Calculated properties

formula  space group  case  theory  remark  result
hexagonal sodium bismuthide  P6<sub>3</sub>/mmc, hexagonal  neutral Na monovacancy (9-fold site), 24-atom supercell  HSEsol  doubtful: the step to a band edge, which was taken from another method's bands, may not hold here  calculated HOMO-LUMO gap 0.000 eV
ordered InSe<sub>0.5</sub>S<sub>0.5</sub>  Pmn2<sub>1</sub>, orthorhombic  -  DFT (PBE)  -  cell parameter a 4.089 Å; lattice parameter b 4.980 Å; lattice constant c 10.86 Å; theoretical density 5.116 g/cc; average nearest-neighbor distance ⟨d<sub>NN</sub>⟩ 2.589 Å; minimum distance between any two atoms 2.545 Å